First-principles data

Crystal & System & Theory & Remark & Core-level Pd 3d5/2 binding energy (from the Fermi level, calibrated to one measured line) [eV] & Core-level Pd 3d5/2 binding-energy shift (relative to the substrate's own line) [eV] & Initial-state part of the Pd 3d5/2 shift (relative to the substrate's own line) [eV] & Final-state (screening) part of the Pd 3d5/2 shift (relative to the substrate's own line) [eV] \\
\hline
clean Pd(111) surface & surface Pd atom (bonded to 9 Pd, and to Si of the adsorbate; level with the adsorbate-free surface's top heavy atom; one of 5 alike) beside reacted Si2Cl6 (split into Cl3Si (on Pd), 2 × Cl (on Pd) and ClSi (on Pd)), at a coverage of 0.95/nm² & r²SCAN ΔSCF on r²SCAN+rVV10 geometries & its lab check passed, but had no case like this; other products may be lower & 335.41 & 0.33 & -0.11 & 0.44 \\